Q: What does r2SCAN-D4//PBE0-D3(BJ) give for the gas-phase reaction SiMe(OMe)3 + H2O → Si(OH)(OMe)3 + CH4 (remark: not checked against measurements; the barrier from the reactants' complex may be much higher)?
A: The ΔH‡ (298 K), one step, relative to separated reactants is 146.7 kJ mol⁻¹.